* tetragonal Sr<sub>2</sub>MgMoO<sub>6</sub>: DFT-HSE06 net moment 0.00 μB per atom